First-principles data

crystal  symmetry  system  method  result
V5Te2  I4/mmm  in the V5Se2 lattice  HSE06+D3(BJ)  DOS near EF (about ±0.2 eV) 0.542 states/eV per atom
SrBa2Te3  P-3m1  in the SrPb2Te3 lattice  HSE06  average nearest-neighbour interatomic distance 3.275 Å; average distance from the Ba site to its 6 nearest neighbors 3.333 Å
PdGeS2Se  C2/m  -  r²SCAN+rVV10  smallest first-neighbour distance of selenium 2.378 Å; first-shell Se bond distance (max.) 2.440 Å
LaScAg2Cd2P4  P3m1  -  r2SCAN  volume 21 Å^3/atom